formula & case & theory & remark & result \\
\hline
a 6-atom Re cluster on W(110) & lowest form found, unreacted with the surface & RPBE & the same calculation in r2SCAN+rVV10 missed its lab check & binding energy per atom against isolated adatoms (positive if bound) 0.16 eV; energy to detach one atom as an isolated adatom 0.40 eV; energy per atom relative to the bulk metal 0.64 eV; binding energy per atom against free atoms (positive if bound) 6.41 eV; energy to split into adsorbed clusters of 4 and 2 atoms 0.82 eV; energy to split into adsorbed clusters of 3 and 3 atoms 0.82 eV \\
Pd_6 on Si(111) terminated with 1 ML CH$_3$, counted as one CH$_3$ per top Si atom & lowest form found, unreacted with the surface & HSE06+D3(BJ)//r²SCAN+rVV10 & the same calculation in r2SCAN+rVV10 missed its lab check; may include a change of the surface itself; an atom lies within the surface; includes the cost of raising sunken adatoms to the surface; rests on an intact structure that is metastable against reacting with the surface & binding energy per atom against isolated adatoms (positive if bound) -1.19 eV \\
Fe_2 on single-layer MoS$_2$ & lowest form found, unreacted with the surface & GGA-PBEsol & the same calculation in r2SCAN+rVV10 missed its lab check; rests on an intact structure that is metastable against reacting with the surface; a cluster changed between flat and heaped in this method & binding energy per atom against isolated adatoms (positive if bound) 0.32 eV; energy to detach one atom as an isolated adatom 0.64 eV; energy per atom relative to the bulk metal 2.46 eV; binding energy per atom against free atoms (positive if bound) 3.19 eV \\
W_6 on hydroxylated α-Al$_2$O$_3$(0001) (15.3 bridging OH nm⁻²) & lowest form found, unreacted with the surface & rev-vdW-DF2 & the same calculation in r2SCAN+rVV10 missed its lab check; rests on an intact structure that is metastable against reacting with the surface & binding energy per atom against isolated adatoms (positive if bound) 4.16 eV; energy per atom relative to the bulk metal 3.31 eV; binding energy per atom against free atoms (positive if bound) 5.42 eV; energy to split into adsorbed clusters of 4 and 2 atoms 6.72 eV; energy to split into adsorbed clusters of 3 and 3 atoms 6.67 eV \\
a 5-atom Sb cluster on bare monoclinic HfO2(-111) & lowest form found, unreacted with the surface & r²SCAN+rVV10 & this method missed its lab check & binding energy per atom against isolated adatoms (positive if bound) 1.19 eV; energy to detach one atom as an isolated adatom 0.79 eV; binding energy per atom against free atoms (positive if bound) 2.41 eV; energy to split into adsorbed clusters of 3 and 2 atoms 0.49 eV \\
2-atom Cu cluster on β-Si3N4(0001) with 6.0 Si-H and 6.0 NH per nm² & lowest form found, unreacted with the surface & r²SCAN+rVV10 & this method missed its lab check & binding energy per atom against isolated adatoms (positive if bound) 1.03 eV; energy to detach one atom as an isolated adatom 2.07 eV; energy per atom relative to the bulk metal 2.21 eV; binding energy per atom against free atoms (positive if bound) 1.93 eV \\
Pd_2 on monolayer h-BN & lowest form found, unreacted with the surface & r²SCAN+rVV10 & this method missed its lab check & binding energy per atom against isolated adatoms (positive if bound) 0.27 eV; energy to detach one atom as an isolated adatom 0.53 eV; binding energy per atom against free atoms (positive if bound) 1.56 eV \\
Pt6 cluster on Cu(100) & lowest form found, unreacted with the surface & RPBE & the same calculation in r2SCAN+rVV10 missed its lab check; a larger cell may hold a lower, longer shape; rests on an intact structure that is metastable against reacting with the surface & binding energy per atom against isolated adatoms (positive if bound) 0.23 eV; energy to detach one atom as an isolated adatom 0.07 eV; energy per atom relative to the bulk metal 0.21 eV; binding energy per atom against free atoms (positive if bound) 4.61 eV; energy to split into adsorbed clusters of 4 and 2 atoms 0.50 eV; energy to split into adsorbed clusters of 3 and 3 atoms -0.02 eV \\
Pd_3 cluster on the clean GaN(10-10) surface & lowest form found, unreacted with the surface & rev-vdW-DF2 & the same calculation in r2SCAN+rVV10 missed its lab check & binding energy per atom against isolated adatoms (positive if bound) 0.24 eV; energy to detach one atom as an isolated adatom 0.38 eV; energy per atom relative to the bulk metal 1.07 eV; binding energy per atom against free atoms (positive if bound) 2.95 eV \\
cluster of 6 bismuth atoms on the ruthenium (0001) surface with a quarter monolayer of oxygen ordered (2×2) in hcp hollow sites & lowest form found, unreacted with the surface & GGA-PBEsol & the same calculation in r2SCAN+rVV10 missed its lab check; a larger cell may hold a lower, longer shape & binding energy per atom against isolated adatoms (positive if bound) -0.46 eV; energy to detach one atom as an isolated adatom -1.59 eV; binding energy per atom against free atoms (positive if bound) 3.60 eV; energy to split into adsorbed clusters of 4 and 2 atoms -1.73 eV; energy to split into adsorbed clusters of 3 and 3 atoms -2.58 eV \\
5-atom cluster of tungsten on an α-cristobalite SiO$_2$(101) slab terminated with 4.9 single silanols nm⁻² & lowest form found, unreacted with the surface & r²SCAN+rVV10 & this method missed its lab check; may include a change of the surface itself; rests on an intact structure that is metastable against reacting with the surface & binding energy per atom against isolated adatoms (positive if bound) 4.26 eV; energy to detach one atom as an isolated adatom 6.43 eV; energy per atom relative to the bulk metal 3.85 eV; binding energy per atom against free atoms (positive if bound) 4.50 eV; energy to split into adsorbed clusters of 3 and 2 atoms 7.50 eV \\
6-atom Pd cluster on TiN(111) terminated by a complete NH layer at the positions of the next N layer & lowest form found, unreacted with the surface & r²SCAN+rVV10 & this method missed its lab check; an idealized termination & binding energy per atom against isolated adatoms (positive if bound) 1.13 eV; energy to detach one atom as an isolated adatom 1.65 eV; binding energy per atom against free atoms (positive if bound) 2.63 eV; energy to split into adsorbed clusters of 4 and 2 atoms 2.56 eV; energy to split into adsorbed clusters of 3 and 3 atoms 2.94 eV \\